DFT results

* TiGePTe2, 2D sheet, -1% in-plane biaxial strain: PET-OMat-S (machine-learned potential) (remark: without LO-TO splitting) highest zone-center phonon 279 cm⁻¹